| compound | system | theory | remark | net s spin on the atom (in its PAW sphere) [electrons] | net p spin on the atom (in its PAW sphere) [electrons] | net d spin on the atom (in its PAW sphere) [electrons] |
|---|---|---|---|---|---|---|
| amorphous InGaZnO4 (cooled at 3 K/ps) | Zn atom (neighbours O at 1.87, 1.98, 2.02 and 2.43 Å; H at 1.70 Å; nearest metal Zn at 2.80 Å; 1.7 Å from the defect) at an O vacancy holding one H (charge 0; as H on metal; the missing O was bonded to 2 In, 1 Ga and 1 Zn; nearest metals In at 1.6 Å, Ga at 2.3 Å, Zn at 2.3 Å, In at 2.4 Å and Ga at 3.4 Å) | r²SCAN | a learned potential made the glass; it may ionize in a larger cell; this form is never the stable one in HSE06 | 0.005 | 0.008 | 0.005 |